{"compound": "Ba2AgGa4Sn3", "space_group": "P-4m2, no. 115", "method": "r²SCAN", "interband ε2 (0.5 eV)": 72, "interband ε2 (0.75 eV)": 38, "interband ε2 (1 eV)": 27, "interband ε2 (1.25 eV)": 30, "interband ε2 (1.5 eV)": 32, "interband ε2 (2 eV)": 20}
{"compound": "Ca3Pd8Ga", "space_group": "R3m, no. 160", "method": "r²SCAN", "interband ε2 (3 eV)": 10, "interband ε2 (5 eV)": 5.7}
{"compound": "ScMgPdAg", "space_group": "F-43m, no. 216", "method": "r²SCAN", "interband ε2 (0.5 eV)": 112, "interband ε2 (0.75 eV)": 26, "interband ε2 (1 eV)": 9.5, "interband ε2 (1.25 eV)": 5.3, "interband ε2 (1.5 eV)": 4.1, "interband ε2 (2 eV)": 6.0}
{"compound": "La8Ir3PTe4", "space_group": "R-3m, no. 166", "method": "r2SCAN+rVV10", "interband ε2 (0.5 eV)": 23, "interband ε2 (0.75 eV)": 9.4, "interband ε2 (1 eV)": 4.8, "interband ε2 (1.25 eV)": 3.8, "interband ε2 (1.5 eV)": 3.3, "interband ε2 (2 eV)": 5.0}
{"compound": "Fe3Ni4", "space_group": "Immm, no. 71", "method": "r²SCAN", "interband ε2 (0.5 eV)": 30, "interband ε2 (0.75 eV)": 17, "interband ε2 (1 eV)": 16, "interband ε2 (1.25 eV)": 20, "interband ε2 (1.5 eV)": 26, "interband ε2 (2 eV)": 27}
{"compound": "Pt4AgZn5", "space_group": "P4/mmm, no. 123", "method": "r²SCAN", "interband ε2 (0.5 eV)": 43, "interband ε2 (0.75 eV)": 28, "interband ε2 (1 eV)": 20, "interband ε2 (1.25 eV)": 16, "interband ε2 (1.5 eV)": 14, "interband ε2 (2 eV)": 12}
{"compound": "BaRuSn4", "space_group": "I4/mcm, no. 140", "method": "r²SCAN", "interband ε2 (3 eV)": 17, "interband ε2 (5 eV)": 8.6}
{"compound": "MgInGa", "space_group": "F-43m, no. 216", "method": "r²SCAN", "interband ε2 (0.5 eV)": 12, "interband ε2 (0.75 eV)": 5.1, "interband ε2 (1 eV)": 34, "interband ε2 (1.25 eV)": 28, "interband ε2 (1.5 eV)": 27, "interband ε2 (2 eV)": 32}
{"compound": "Ca2YCu9", "space_group": "P63/mmc, no. 194", "method": "r²SCAN", "interband ε2 (3 eV)": 7.1, "interband ε2 (5 eV)": 6.0}
{"compound": "Pd4InAl3", "space_group": "R-3m", "method": "r²SCAN", "interband ε2 (3 eV)": 8.6, "interband ε2 (5 eV)": 5.8}
{"compound": "Li3CmBi2", "space_group": "P-3m1, no. 164", "method": "r²SCAN", "interband ε2 (3 eV)": 14, "interband ε2 (5 eV)": 11}
{"compound": "Sr4YZn5", "space_group": "P4/mmm", "method": "r²SCAN", "interband ε2 (0.5 eV)": 73, "interband ε2 (0.75 eV)": 46, "interband ε2 (1 eV)": 21, "interband ε2 (1.25 eV)": 14, "interband ε2 (1.5 eV)": 12, "interband ε2 (2 eV)": 11}
{"compound": "Pd2Pt5Al", "space_group": "I4/mmm, no. 139", "method": "r²SCAN", "interband ε2 (3 eV)": 12, "interband ε2 (5 eV)": 5.0}
{"compound": "FeCoIr2Be2Si2", "space_group": "P-4m2, no. 115", "method": "r²SCAN", "interband ε2 (3 eV)": 15, "interband ε2 (5 eV)": 6.9}
{"compound": "Sc3MgRu4", "space_group": "R-3m, no. 166", "method": "r²SCAN", "interband ε2 (0.5 eV)": 160, "interband ε2 (0.75 eV)": 70, "interband ε2 (1 eV)": 31, "interband ε2 (1.25 eV)": 16, "interband ε2 (1.5 eV)": 9.2, "interband ε2 (2 eV)": 5.3}
{"compound": "MgAg7Al4", "space_group": "P-3m1, no. 164", "method": "r²SCAN", "interband ε2 (3 eV)": 15, "interband ε2 (5 eV)": 2.7}
{"compound": "Fe2CoPtN", "space_group": "P4/mmm, no. 123", "method": "r²SCAN", "interband ε2 (0.5 eV)": 42, "interband ε2 (0.75 eV)": 30, "interband ε2 (1 eV)": 30, "interband ε2 (1.25 eV)": 31, "interband ε2 (1.5 eV)": 26, "interband ε2 (2 eV)": 22}
{"compound": "PtCuAgIn", "space_group": "F-43m, no. 216", "method": "r²SCAN", "interband ε2 (0.5 eV)": 58, "interband ε2 (0.75 eV)": 27, "interband ε2 (1 eV)": 9.2, "interband ε2 (1.25 eV)": 5.1, "interband ε2 (1.5 eV)": 2.9, "interband ε2 (2 eV)": 5.1}
{"compound": "La3Ni7Zn2", "space_group": "R-3m, no. 166", "method": "r²SCAN", "interband ε2 (0.5 eV)": 74, "interband ε2 (0.75 eV)": 53, "interband ε2 (1 eV)": 41, "interband ε2 (1.25 eV)": 43, "interband ε2 (1.5 eV)": 34, "interband ε2 (2 eV)": 20}
{"compound": "Ti2RhPdCu2Al2", "space_group": "P-4m2", "method": "r²SCAN", "interband ε2 (0.5 eV)": 7.6, "interband ε2 (0.75 eV)": 12, "interband ε2 (1 eV)": 51, "interband ε2 (1.25 eV)": 30, "interband ε2 (1.5 eV)": 27, "interband ε2 (2 eV)": 17}
{"compound": "Y3Ni3Al8", "space_group": "C2/m, no. 12", "method": "r²SCAN", "interband ε2 (0.5 eV)": 63, "interband ε2 (0.75 eV)": 47, "interband ε2 (1 eV)": 37, "interband ε2 (1.25 eV)": 33, "interband ε2 (1.5 eV)": 30, "interband ε2 (2 eV)": 20}
{"compound": "MnCoB", "space_group": "Fmmm, no. 69", "method": "r²SCAN", "interband ε2 (0.5 eV)": 61, "interband ε2 (0.75 eV)": 46, "interband ε2 (1 eV)": 38, "interband ε2 (1.25 eV)": 34, "interband ε2 (1.5 eV)": 26, "interband ε2 (2 eV)": 23}
{"compound": "Ca5Ag2Sn", "space_group": "I4/mcm", "method": "r²SCAN", "interband ε2 (3 eV)": 5.3, "interband ε2 (5 eV)": 4.0}
{"compound": "Co2ZnC", "space_group": "R3m, no. 160", "method": "r²SCAN", "interband ε2 (0.5 eV)": 35, "interband ε2 (0.75 eV)": 48, "interband ε2 (1 eV)": 39, "interband ε2 (1.25 eV)": 27, "interband ε2 (1.5 eV)": 18, "interband ε2 (2 eV)": 16}